{"formula": "CdTiO3 (cadmium metatitanate)", "sg": "Pnma", "xc": "B3PW91", "50th-percentile optical transition energy [eV]": 7.259}